DFT results

GaAs [F4̄3m], ordered alloy with Te substituting for 1 of 8 As atoms, neutral Ga₈As₇Te supercell, space group F4̄3m, uniaxial tension along [111], all other stress components relaxed | r2SCAN | strain perpendicular to both the pulling direction and [11̄0] at 1% axial extension -0.4 % | strain perpendicular to both the pulling direction and [11̄0] at 2.5% axial extension -0.7 % | strain perpendicular to both the pulling direction and [11̄0] at 5% axial extension -1.2 % | strain perpendicular to both the pulling direction and [11̄0] at 7.5% axial extension -1.5 % | strain perpendicular to both the pulling direction and [11̄0] at 10% axial extension -1.8 % | strain perpendicular to both the pulling direction and [11̄0] at 12.5% axial extension -2.1 %